According to vdW-DF-cx, the neutral Hf self-interstitial (Hfᵢ) in AuCo₂Hf₅ (I4/mcm) (simulation box of 32 atoms) has a DOS near EF (about ±0.4 eV) of 0.929 states/eV per atom. At the revTPSS level, CuO₃PbSr (C2/c) shows a DOS near EF (about ±0.4 eV) of 0.152 states/eV per atom. According to GGA-PBEsol, Al on the Ge site (Al_Ge) in CoGeNi₃Si₃ (R3) (1 out of 4) has a DOS near EF (about ±0.4 eV) of 0.345 states/eV per atom. At the DFT-LDA level, Zr4MnRh3 (P4/mmm) shows a DOS near EF (about ±0.4 eV) of 0.808 states/eV per atom. At the HISS level, Hf₂PdSbTi₄ (Pm) shows a DOS near EF (about ±0.4 eV) of 0.652 states/eV per atom and an energy of mixing ΔE_mix (reference states: Ti₆PdSb and Hf₆PdSb, both in space group Pm3̄) of 27.17 meV per atom. At the r2SCAN+SOC level, Al on the Sn site (Al_Sn) in Bi₂HgSn (Fm3̄m) (1 out of 8) shows a DOS near EF (about ±0.4 eV) of 0.593 states/eV per atom. According to HSE, Sc on the Ti site (Sc_Ti) in FePtTi₂ (P4/mmm) (1 out of 16) has a DOS near EF (about ±0.4 eV) of 0.532 states/eV per atom. At the GGA-PBEsol level, a neutral vacant Al site (Va_Al) in AlN₂Ti₃ MAX phase (simulation box of 48 atoms) shows a DOS near EF (about ±0.4 eV) of 0.553 states/eV per atom. At the r²SCAN level, a neutral vacant As site (Va_As) in AsLaNiRhSn (P4/nmm) (simulation box of 30 atoms) shows a DOS near EF (about ±0.4 eV) of 0.638 states/eV per atom. At the GGA-PBEsol level, Ag₃CaGa₂ (P6/mmm) shows a DOS near EF (about ±0.4 eV) of 0.392 states/eV per atom. At the HISS level, W substituting for Mo in TiMoC (I41md) (1 in 10) shows a DOS near EF (about ±0.4 eV) of 0.423 states/eV per atom. At the r2SCAN-L level, 1T-PtTe₂ shows a DOS near EF (about ±0.4 eV) of 0.372 states/eV per atom. At the HSE level, Ir on the Co site (Ir_Co) (site 3 of 3) in Co₅Mn₃Ni₂ (P4/mmm) (20% Ir doping) (remark: not the ground state) shows a DOS near EF (about ±0.4 eV) of 0.361 states/eV per atom and a spin polarization near EF of -16.69 %. At the HSE level, V₃WZr₂ (R3̄m) shows a DOS near EF (about ±0.4 eV) of 1.127 states/eV per atom. According to BEEF-vdW, Hf substituting for La in La2Ru3Ni (R-3m) (1 in 8) has a DOS near EF (about ±0.4 eV) of 0.958 states/eV per atom. According to r2SCAN-L, Sc6Te2Se (C2/m) has a DOS near EF (about ±0.4 eV) of 0.863 states/eV per atom.